Computed values

We ran DFT (r2SCAN) on pristine fcc Cu (smallest cell, too small to slip, elongated along the normal to (410) at 0 K without lateral cell relaxation or shear, tensile stress counted positive) and found that its normal stress (at 33.75% strain) is 25.0 GPa, its normal stress (at 34.5% strain) is 24.9 GPa, its normal stress (at 36% strain) is 24.8 GPa, its normal stress (at 39% strain) is 24.5 GPa and its normal stress (at 42% strain) is 24.0 GPa.